We ran DFT-HSE06 on the oxygen-aluminum pair (O_C–Al_Si) in 4H-silicon carbide (ground-state configuration in each charge state) (remark: not checked against measurements) and found that its P_min (q = 0), lowest principal value of the elastic dipole tensor P_ij (P > 0 for expansion) is 1.3 eV, its median of the three elastic dipole tensor eigenvalues for the defect with charge 0 (positive when the crystal tends to expand) is 2.3 eV and its maximum eigenvalue of the elastic dipole tensor P_ij for q = 0 (positive = expansive) is 15.0 eV.